DFT results

1. Y3RhPd2In2Sn (space group Cm), neutral Y-on-In antisite, 27-atom cell, from the pure elements: PET-MAD-S 1.6 (machine-learned potential) ΔE<sub>f</sub> 0.6 eV
2. hexagonal ordered ScTe<sub>0.5</sub>Se<sub>0.5</sub> (space group P-6m2), neutral He interstitial defect (He<sub>i</sub>), 36-atom cell, from the pure elements: r2SCAN ΔE<sub>f</sub> 1.6 eV